Calculated properties

PBEsol gives chalcopyrite magnesium silicon nitride a V/N of 11 Å^3/atom.